Within DD-PBE0 on HSE06 geometries, a B dopant on a Mg site neighboring a N dopant on an O site in B1 MgO (charge +1, spin 1/2, about Cs symmetry, nucleus: O with 6 Mg at 2.00 to 2.14 Å, 3.18 Å from the atom with the most spin, mean of 2 alike) (remark: this charge is never the stable one) is found to have an isotropic ¹⁷O hyperfine coupling a of 0.15 MHz, an axial ¹⁷O hyperfine coupling b (A∥ = a + 2b) of -0.78 MHz, a quadrupole coupling eQVzz/h of ¹⁷O of -0.35 MHz and a net spin on the atom (in its Voronoi cell) of 0.003 electrons. An Ir dopant on an Al site in alpha-Al2O3 (R-3c, no. 167) (charge -1, spin 1/2, about C1 symmetry, nucleus: O with 4 Al at 1.80 to 2.02 Å, 4.3 Å from the atom with the most spin) was studied in PBEsol on HSE06 geometries, where its isotropic ¹⁷O hyperfine coupling a equals -8.63 MHz, its axial ¹⁷O hyperfine coupling b (A∥ = a + 2b) equals -0.88 MHz and its net spin on the atom (in its Voronoi cell) equals 0.006 electrons.